Computed values

When La2AuCuGe2 (P3m1, #156) is calculated with r²SCAN, the formation energy from the elements is -0.85 eV per atom.
When 2H-SnS2 (P-3m1, #164) is calculated with r2SCAN+D3(BJ), the formation energy from the elements is -0.60 eV per atom. Experimentally, it has a formation enthalpy of -167 kJ/mol (298 K).
When MgYLu2O (P4/mmm, #123) is calculated with r²SCAN, the formation energy from the elements is -1.26 eV per atom.
When YNi3Cu2 (P6/mmm, #191) is calculated with SevenNet-l3i5 (machine-learned potential), the formation energy from the elements is -0.31 eV per atom.
When ScHfZn4 (P4/mmm, #123) is calculated with r2SCAN+SOC, the formation energy from the elements is -0.22 eV per atom.
We ran HSE06 on Pt2CdB (P-3m1, #164) and found that its formation energy from the elements is -0.28 eV per atom.
We ran r²SCAN on ScB4N5 (I-4m2, #119) and found that its formation energy from the elements is -1.00 eV per atom.
We ran LDA on NbNi6Cd (P4/mmm, #123) and found that its formation energy from the elements is -0.18 eV per atom.
When MoGeSi (I4mm, #107) is calculated with HSE06, the formation energy from the elements is -0.34 eV per atom.
We ran HSE06 on Sr2YLaIr (P4/mmm) and found that its formation energy from the elements is -0.03 eV per atom.
When Ba3SrCu4Sb4 (C2/m) is calculated with HSE06, the formation energy from the elements is -0.87 eV per atom.
When HfTi2Cr (Immm, #71) is calculated with RPA@r2SCAN, the formation energy from the elements is 0.06 eV per atom.